DFT results

DFT (r2SCAN) run on Ti5ZnIn4 (P4/mmm) finished: logarithmic volume derivative of the magnetic moment = 4.33, modulus of hydrostatic compression = 102 GPa
DFT (r2SCAN) run on Hf3VGa2N2 (P3m1) finished: logarithmic volume derivative of the magnetic moment = 1.93, modulus of hydrostatic compression = 164 GPa
DFT (r2SCAN) run on Ti2Co21B6 (Fm-3m) finished: logarithmic volume derivative of the magnetic moment = 1.95, modulus of hydrostatic compression = 224 GPa
r2SCAN+U run on BaEu2CoO5 (Immm) finished: logarithmic volume derivative of the magnetic moment = 0.08, modulus of hydrostatic compression = 130 GPa
DFT (r2SCAN) run on MgFeRh (P4/nmm) finished: logarithmic volume derivative of the magnetic moment = 0.30, modulus of hydrostatic compression = 86.5 GPa
DFT (r2SCAN) run on EuGa2Al2 (I4/mmm) finished: logarithmic volume derivative of the magnetic moment = -0.04, modulus of hydrostatic compression = 66.1 GPa
DFT (r2SCAN) run on CrTi4Se8 (C2/m) finished: logarithmic volume derivative of the magnetic moment = 0.82, modulus of hydrostatic compression = 47.8 GPa
DFT (r2SCAN) run on Co3Ga3Ge (R-3m) finished: logarithmic volume derivative of the magnetic moment = 2.15, modulus of hydrostatic compression = 163 GPa
DFT (r2SCAN) run on Gd2Co3Zn14 (R-3m) finished: logarithmic volume derivative of the magnetic moment = 0.34, modulus of hydrostatic compression = 101 GPa
r2SCAN+rVV10 run on Ba5SbP2 (I4/mcm) finished: logarithmic volume derivative of the magnetic moment = 0.13, modulus of hydrostatic compression = 29.6 GPa
DFT (r2SCAN) run on D019 WCo3 (P63/mmc) finished: logarithmic volume derivative of the magnetic moment = 2.78, modulus of hydrostatic compression = 250 GPa
DFT (r2SCAN) run on Ba5Au (P4/mmm) finished: logarithmic volume derivative of the magnetic moment = 0.00, modulus of hydrostatic compression = 12.4 GPa
DFT (r2SCAN) run on FeIr4CuGa2 (P4/mmm) finished: logarithmic volume derivative of the magnetic moment = 0.39, modulus of hydrostatic compression = 254 GPa
DFT (r2SCAN) run on Sc3Co8Ga (R3m) finished: logarithmic volume derivative of the magnetic moment = 1.10, modulus of hydrostatic compression = 140 GPa
DFT (r2SCAN) run on Ba2CaLa (P4mm) finished: logarithmic volume derivative of the magnetic moment = 0.72, modulus of hydrostatic compression = 11.5 GPa
DFT (r2SCAN) run on YSc3Mg3 (P63/m) finished: logarithmic volume derivative of the magnetic moment = 0.07, modulus of hydrostatic compression = 47.1 GPa